r2SCAN-L run on BaSi₂ (P6/mmm, No. 191), Si-site Cu, 1/24 substitution (remark: doubtful: the cells may differ in a second way, such as a distortion that only some of them made, so their differences needn't come from the stated change) finished: density of electronic states g(E) within roughly 0.4 eV on either side of the Fermi level = 0.470 states/eV per atom
SOGGA run on AlNb₂Ru₆Ti₃ (Pmm2, No. 25) (remark: doubtful: the average over energy may be far from the value at the Fermi level itself, and can even change the other way) finished: density of electronic states g(E) within roughly 0.4 eV on either side of the Fermi level = 0.511 states/eV per atom
r2SCAN+D3(BJ) run on HfS₆VZr (R3, No. 146), neutral Hf-site vacancy, calculated in a cell of 36 atoms (remark: doubtful: the average over energy may be far from the value at the Fermi level itself, and can even change the other way) finished: density of electronic states g(E) within roughly 0.4 eV on either side of the Fermi level = 0.154 states/eV per atom
r²SCAN run on Heusler Co₂MnSi, Mn-site W, 1/8 substitution finished: density of electronic states g(E) within roughly 0.4 eV on either side of the Fermi level = 0.256 states/eV per atom, spin polarization near the Fermi level = 97.61 %, total magnetic moment per cell = 39 μB, maximum local spin moment = 3.286 μB
r²SCAN run on CrTa₇ (R3̄m, No. 166), neutral Ta-site vacancy (site 1 of 3), 32-atom supercell, Cr-rich conditions finished: E_f = 3.57 eV
r²SCAN run on NaPb4B3N6 (Im-3m) finished: formation enthalpy = -0.17 eV atom⁻¹
PBEsol run on Fe2CoGe (F-43m), Ti substituting for Ge, 1 in 8 finished: ΔE_sub = -0.26 eV
TPSS run on zincblende GaSb, Ga-site Ta, Ta doping level: 12.5% (remark: doubtful: the moment doesn't fit the electron count, so bands are partly filled on this k-mesh) finished: total magnetic moment per cell = 1.719 μB, maximum local spin moment = 0.912 μB
HSE06 run on Pd2AgAuSb8 (I4/mmm) finished: density of electronic states g(E) within roughly 0.4 eV on either side of the Fermi level = 0.340 states/eV per atom
SCAN run on CGe₁₁ (C2, No. 5), neutral Ge interstitial, 24-atom supercell, Ge-rich conditions (remark: doubtful: it includes the strain energy of another functional's geometry) finished: E_f = 1.33 eV
LDA run on Fe₃Ni₈Pt (P2/m, No. 10), neutral antisite Pt on the Ni sublattice (site 5 of 5), supercell size: 24 atoms, reference: pure elements (remark: doubtful: it includes the strain energy of another functional's geometry) finished: E_f = -0.16 eV
HSE06 run on HgMgSe₂ (100) (Pna2₁, No. 33), film 3.7 angstroms in thickness finished: ionisation energy = 6.19 eV
r²SCAN run on YSe2 (P-1) finished: arithmetic mean of the Voigt and Reuss shear moduli = 26.06 GPa, VRH-averaged elastic modulus E = 68.69 GPa, νH = 0.318, longitudinal sound speed in the polycrystalline material = 4.358 km/s, polycrystalline transverse sound velocity = 2.253 km/s, elastic Debye temperature θD = 251.5 K
r²SCAN run on Ti2Ni2GeSi (Pmc21), (010) surface, 21.1 Å film finished: ⟨dNN⟩ = 2.400 Å, slab thickness between the outermost nuclei = 19.77 Å, minimum distance between any two atoms = 2.253 Å
r²SCAN run on Ga6Al2NP7 (Cm), neutral Al interstitial, 48-atom cell finished: largest atomic shift in the host crystal = 0.179 Å
HSE06 run on SrCa3Zn2 (P4mm), (110) surface, 10.5 Å film finished: computed band gap Eg = 0.00 eV
PBEsol run on CoNiRu₆W₈ (Cmmm, No. 65) finished: atomic volume = 14.1 Å³ per atom
HSE06 run on Ge₂NiPdPt₂ (112̄0) (P3m1, No. 156), film 6.0 angstroms in thickness finished: density of electronic states g(E) within roughly 0.2 eV on either side of the Fermi level = 0.469 states/eV per atom
optB88-vdW run on Ag₇Cu₃ (110) (P4/mmm, No. 123), film 6.0 angstroms in thickness (remark: doubtful: it includes the strain energy of another functional's geometry) finished: surface formation energy = 1.27 J m-2
HISS run on COTi₄ (110) (I4₁md, No. 109), film 9.9 angstroms in thickness (remark: doubtful: it includes the strain energy of another functional's geometry) finished: surface formation energy = 2.92 J m-2
LDA run on Al₂B₂P₃Sb (R3m, No. 160) (remark: doubtful: it includes the strain energy of another functional's geometry) finished: formation enthalpy = -0.17 eV atom⁻¹
r²SCAN run on MgNNi (P4/mmm, No. 123) finished: longitudinal sound speed in the polycrystalline material = 7.098 km/s, polycrystalline transverse sound velocity = 3.977 km/s, elastic Debye temperature θD = 584.4 K
HSE06 run on Ba₂Ga₃Si (P6̄m2, No. 187), Si-site Cu, 1/4 substitution finished: ΔE_sub = 0.60 eV
HISS run on PdSe₄Sn, Pd-site Pt in a sheet, 1/6 substitution finished: computed largest eigenvalue gap in the neighborhood of the Fermi level = 1.404 eV, computed ε(lowest unoccupied) − ε(highest occupied) = 1.404 eV
PBEsol run on Al₅S₈ (001) (F4̄3m, No. 216), film 9.8 angstroms in thickness finished: workfunction = 6.08 eV
MS-B86bl run on Al₂CoRh (Fm3̄m, No. 225), neutral Rh-site vacancy, calculated in a cell of 32 atoms finished: density of electronic states g(E) within roughly 0.4 eV on either side of the Fermi level = 0.305 states/eV per atom
r²SCAN run on MgWPt2 (P4/mmm), neutral Pt vacancy, 32-atom cell finished: average outward displacement of the defect's nearest neighbors = -0.042 Å, largest atomic shift in the host crystal = 0.097 Å
rev-vdW-DF2 run on Ga₃InSb₄Se₄Te₈ (Pm, No. 6) (remark: doubtful: the cell and its end members may not have kept one structure) finished: mixing enthalpy with respect to R3m InSbSeTe₂ and R3m GaSbSeTe₂ = 18.80 meV/atom
HSE03 run on Ta4SnC2P, (11-20) film, about 8 Å thick (on the ordered crystal's own axes), with Ge for the outermost Sn finished: workfunction = 4.20 eV
LDA run on MoS₈Ta₂W (P6̄m2, No. 187), S-site Sb (site 2 of 4), Sb doping level: 12.5% finished: density of electronic states g(E) within roughly 0.4 eV on either side of the Fermi level = 0.489 states/eV per atom
PBEsol run on stannite Cu₂HgSiTe₄ (I4̄2m, No. 121), Te-site Cl, 1/16 substitution (remark: doubtful: the moment doesn't fit the electron count, so bands are partly filled on this k-mesh) finished: total magnetic moment per cell = 0.778 μB, maximum local spin moment = 0.197 μB
MACE-MPA-0 (machine-learned potential) run on NbRu₂Ta₂W (Cmmm, No. 65), neutral antisite Nb on the Ru sublattice, supercell size: 24 atoms, reference: pure elements finished: E_f = 0.30 eV